Formula, Symmetry, Functional, Remark, Result
In3Al5Sb7As, R3m, PBEsol+D3(BJ), doubtful: it includes the strain energy of another functional's geometry, formation energy -0.03 eV/atom
Sc2In2GaN5, R3m, PET-OMat-S (machine-learned potential), -, elastic constant C44 77.19 GPa; Poisson's ratio (Hill average) 0.291; longitudinal speed of sound in a polycrystal 6.671 km/s; transverse speed of sound in a polycrystal 3.619 km/s; elastic Debye temperature 528.3 K